Formula, System, Theory, Remark, Result
Ru(0001): cyclo[C(CH2CH3)CH2CH2CH2CH2CH2]* → cyclo[C(CH2CH3)CH2CH2CH2CH2CH]* + H*, -, harmonic transition-state theory on rev-vdW-DF2, this method missed its lab check on barriers, "log10 k_fwd (s⁻¹) at 200 °C 7.9; log10 k_fwd (s⁻¹) at 300 °C 8.8; log10 k_fwd (s⁻¹) at 400 °C 9.4; log10 of the reverse rate coefficient in s⁻¹ per surface site at 300 °C, for unit coverages of the reacting species 2.2"
beta-trisilicon tetranitride, "hydrogen–carbon defect pair (H_i–C_Si), charge -3, atom: Si with 4 N at 1.73 to 2.08 Å and 1 C at 2.00 Å, 2.0 Å from the defect", r2SCAN ΔSCF, such values missed their lab check; the frozen core may make Si's shifts 10 to 20% too large, Si 2p BE shift vs. pristine crystal -2.31 eV; initial-state contribution to the Si 2p core-level shift relative to the perfect crystal -2.05 eV; screening contribution to the Si 2p binding-energy shift with respect to the pristine crystal -0.26 eV